DFT results

Hf-Au-Zn compound HfAu2Zn (space group Fm-3m, cubic), (110) surface, 4.6 Å film by DFT (LDA) -> work function 4.30 eV
Mg3Zn4S5Se2 (space group R3m, rhombohedral), neutral magnesium self-interstitial, 42-atom cell, from the pure elements by PET-OMat-S (machine-learned potential) -> defect formation energy 1.51 eV